Simulation summary

compound; symmetry; system; functional; remark; average DOS within approximately ±0.2 eV of the Fermi level [states/eV per atom]
Co2NiSi6; I4/mmm; (100) surface, 5.6 Å film; GGA-PBEsol; -; 0.470
Ag-Cd compound AgCd; P-6m2, #187; (11-20) facet, 10.5 Å thick layer; GGA-PBE; doubtful; 0.340